Crystal & Space group & System & Theory & Remark & Result \\
\hline
WC & P-6m2 & Mn migration by the vacancy mechanism, on C's site, paired with a vacancy of C & DFT-r2SCAN & not checked against measurements & solute–vacancy binding energy (positive = attractive) 0.26 eV \\
pair of neutral Rh and Au atoms in vacuum & - & lowest electronic state found, relative to the separated-atom limit & scalar-relativistic Hartree-Fock & not checked against measurements & interaction energy at a separation of 1.5 Å 32.57 eV; interaction energy at a separation of 1.6 Å 21.56 eV; interaction energy at a separation of 1.8 Å 9.422 eV; interaction energy at a separation of 2 Å 3.447 eV; interaction energy at a separation of 2.2 Å 0.714 eV; interaction energy at a separation of 2.4 Å -0.379 eV \\
gas-phase reaction Pt(iPr-amd)2 → Pt(iPr-amd) + iPr-amd & - & iPr-amd: N,N'-diisopropylacetamidinato & a collision-limit estimate on r2SCAN-D4//PBE0-D3(BJ) & not checked against measurements & upper limit of log10 k∞ (k∞ in s⁻¹) at 200 °C -24.8; upper limit of log10 k∞ (k∞ in s⁻¹) at 300 °C -16.6; upper limit of log10 k∞ (k∞ in s⁻¹) at 400 °C -10.8 \\
surface step H$_{2}$* + F* → HF* + H* over Si-terminated WSi$_{2}$(112) (tetragonal phase) & - & - & RPBE//rev-vdW-DF2 & - & E$_{TS}$ − E$_{IS}$, with the reactants adsorbed separately as the initial state 1.82 eV \\
low-density amorphous InGaZnO$_{4}$ (4.75 g/cm³) & - & O atom (neighbours Ga at 1.88 Å (which has 4 O), In at 2.14 Å (5 O), In at 2.19 Å (5 O)), pristine structure from quench run 4, 1 eV line broadening, absolute energy scale set by the measured peak of ZnO & r2SCAN with half a core hole & not checked against measurements; a learned potential made the glass & O K-edge XANES peak height (absolute cross section, peak 1 of 4) 0.93 Mb; X-ray absorption cross-section σ at the 2nd of 4 O K-edge peaks 1.13 Mb; σ$_{abs}$ at the 3rd of 4 O K-edge peaks 0.99 Mb; cross section at the 4th of 4 maxima in the O K-edge XANES 0.52 Mb \\
one Y atom on freestanding single-layer h-BN with an isolated N monovacancy & - & - & RPBE on r2SCAN+rVV10 geometries & not checked against measurements; a lower path may be missing; assumes that the spin changes freely & penetration barrier from above, relative to the landing site 3.14 eV; E$_{b}$(bottom→top) through the sheet, referenced to the landing site 3.14 eV \\
Ba-doped polar orthorhombic HfO$_{2}$ (Pca2₁) with Ba on 3.12% of cation sites and charge-compensating vacancies on 1.56% of O sites & - & (111) film, -3% biaxial strain, Hf$_{31}$BaO$_{63}$ SQS cell, homogeneous polarization switching via the tetragonal phase & r2SCAN+rVV10 & the tetragonal structure is no minimum here, so the path may pass by others & V‡ per cation site 32.72 Å³; calculated bandgap energy (at the transition state) 3.7 eV \\
the gas-phase ion-pair formation e⁻ + BH2(NHtBu) → BH(NHtBu)⁺ + H⁻ + e⁻ & - & - & PBE0-D3(BJ)//ωB97X-D3(BJ) & not checked against measurements & minimum energy thermochemically required for the reaction at 0 K 10.01 eV \\
a-TiO$_{2}$ with a surface OH coverage of 4.1 per nm² & - & reaction O-H* + MoO2Cl2 → O-MoO2Cl* + HCl at a full inhibitor layer of aniline (bound by aniline + OH* → C6H6N* + H2O; 2.7 per nm²), less one molecule per cell,, surface cell area 1.46 nm², p = 10 Pa & transition-state theory on r2SCAN+rVV10 & not checked against measurements; one patch of a glass that a learned potential made; with estimated vibrations & log10 of the pre-exponential factor for the reaction from the adsorbed state in s⁻¹ at 400 °C 13.2; decadic logarithm of the rate coefficient in s⁻¹ for reaction out of the adsorbed state at 400 °C 5.8 \\
the reaction HF* → F* + H* on Ru(0001) & - & - & optB88-vdW//rev-vdW-DF2 & the same calculation in rev-vdW-DF2 missed its lab check & E$_{TS}$ − E$_{IS}$, with the adsorbed reactant as initial state 0.38 eV; E$_{TS}$ − E(gas-phase reactant) 0.15 eV \\
protonolysis reaction GeCl$_{4}$(g) + CH$_{3}$OH(g) → GeCl$_{3}$OCH$_{3}$(g) + HCl(g) & - & - & transition-state theory with Eckart tunneling on r2SCAN-D4//ωB97X-D3(BJ) & the same calculation in ωB97M-V missed its lab check on rates & log₁₀[k$_{∞}$(100 °C)/(cm³ molec⁻¹ s⁻¹)] -22.0; log₁₀[k$_{∞}$(200 °C)/(cm³ molec⁻¹ s⁻¹)] -20.3; log₁₀[k$_{∞}$(300 °C)/(cm³ molec⁻¹ s⁻¹)] -19.2; log₁₀[k$_{∞}$(400 °C)/(cm³ molec⁻¹ s⁻¹)] -18.3 \\
a-SiO$_{2}$ with a surface OH coverage of 4.1 per nm² & - & reaction [C2H2O2]H* + RuO4 → [C2H2O2]ORuO2(OH)* at a full inhibitor layer of acetic acid (bound by AcOH + OH* → C2H3O2* + H2O; 3.4 per nm²), 1.45 nm² supercell & r2SCAN+rVV10 & one patch of a glass that a learned potential made; the slab has a lower form & interatomic distance between the reacting hydrogen and oxygen atoms at the transition state 1.11 Å; interatomic distance between the reacting carbon and oxygen atoms at the transition state 2.36 Å; interatomic distance between the reacting carbon and hydrogen atoms at the transition state 1.50 Å \\
hydroxylated monoclinic ZrO2(-111), with 4.5 bridging OH per nm² & - & reaction O-H* + Ru(EtCp)2 → O-Ru(EtCp)* + EtCpH (Ru(EtCp)2 = bis(ethylcyclopentadienyl)ruthenium) at a full inhibitor layer of acetylacetone (enol) (bound by Hacac + OH* → C5H7O2* + H2O; 3.0 per nm²), less one molecule per cell,, 1.33 nm² cell, gas at 10 Pa & transition-state theory on r2SCAN+rVV10 & not checked against measurements; no saddle was found; the products lie above the transition state; the reference layer relaxed to a lower form; with estimated vibrations & common logarithm of the net per-site reaction rate in s⁻¹ at 150 °C, competition from other reactions ignored -16.4; common logarithm of the net per-site reaction rate in s⁻¹ at 250 °C, competition from other reactions ignored -13.6; common logarithm of the net per-site reaction rate in s⁻¹ at 350 °C, competition from other reactions ignored -11.6 \\
a-InGaZnO (In:Ga:Zn = 5:1:3) & - & O atom (neighbours Ga at 1.83 Å (which has 5 O), In at 2.10 Å (5 O), In at 2.16 Å (4 O); 3.34 Å from the defect) at an O vacancy (charge 0; the missing O was bonded to 3 In and 1 Zn; nearest metals In at 1.7 Å, In at 1.8 Å, In at 2.7 Å, Zn at 2.7 Å and In at 3.6 Å) & LAK with a full core hole on r2SCAN geometries & such values missed their lab check; a learned potential made the glass & oxygen K-edge absorption threshold shift ΔE relative to the same atom in the absence of the defect -0.26 eV; O K-edge absorption centroid shift relative to the same atom without the defect 0.02 eV \\
alpha-Al$_{2}$O$_{3}$ & - & Pt replacing Al, q = +1, without phonon-carrier scattering, orientational average & PBEsol (partly with r2SCAN force constants) + T-matrix and Boltzmann transport & the same calculation in r2SCAN missed its lab check on dopants that give free carriers; the defect's scattering is probably a little low & defect concentration for a 10% reduction in lattice thermal conductivity at room temperature 1.5e+19 cm^-3; defect concentration for a 50% reduction in lattice thermal conductivity at room temperature 2.5e+20 cm^-3 \\
bare W(110) slab & - & reaction HfCp(NMe2)3 → C11H22HfN3* + H* (by C-H scission; HfCp(NMe2)3 = (cyclopentadienyl)tris(dimethylamido)hafnium) at a full inhibitor layer of benzaldehyde (bound by benzaldehyde → C7H5O* + ½ H2; 2.0 per nm²), surface cell area 1.48 nm², p = 10 Pa & transition-state theory on optB88-vdW//r2SCAN+rVV10 & not checked against measurements; a product has no bond to the surface, and might desorb; an unconfirmed saddle; assumes that the H is carried off; with estimated vibrations & common logarithm of the net per-site reaction rate in s⁻¹ at 150 °C, competition from other reactions ignored -6.6; common logarithm of the net per-site reaction rate in s⁻¹ at 250 °C, competition from other reactions ignored -6.7; common logarithm of the net per-site reaction rate in s⁻¹ at 350 °C, competition from other reactions ignored -6.7 \\